Simulation summary

clean hexagonal La2O3(0001), S atom (bonded to H and C, and to La of the surface) of intact adsorbed EtSH, at a coverage of 0.83/nm²; r2SCAN+rVV10 (remark: at best metastable, as a reacted form is lower); d(S–H): 1.34 angstrom; d(S–C): 1.83 angstrom; r(S_ads–La_surf): 3.20 angstrom; height h above the top non-H atom of the adsorbate-free slab: 2.7 angstrom